{"compound": "3C-SiC", "space_group": "F-43m", "system": "vacancy on Si's site, charge +2, no free-carrier scattering, 1e20 defects/cm³", "method": "HSE06 (partly with r2SCAN force constants) + T-matrix and Boltzmann transport", "remark": "the same calculation in r2SCAN missed its lab check on dopants that give free carriers; the defect's scattering is probably a little low; may not be converged in the phonon mesh; the change in the bonds probably reaches beyond the atoms calculated; rough, as its electronic state depends on the k-points; a lower structure may have been missed; this charge state may not be the stable one", "phononic thermal conductivity kph at 200 K [W/(m K)]": 239, "phononic thermal conductivity kph at 400 K [W/(m K)]": 149, "phononic thermal conductivity kph at 600 K [W/(m K)]": 112}